Computed values

[DFT-PBEsol] isolated Ni adatom on Rh(111) under 1.5% biaxial compressive strain (remark: functionals disagree on its spin): closest Rh separation at the diffusion saddle point (lowest-barrier hop) = 2.31 angstrom, vertical distance above the clean surface's outermost atom at the saddle of the minimum-barrier hop = 1.84 angstrom, net Bader charge at the saddle point of the lowest-energy hopping path = 0.18 e, unsigned Hirshfeld spin moment of the adatom in the transition state for the easiest hop = 0.21 μB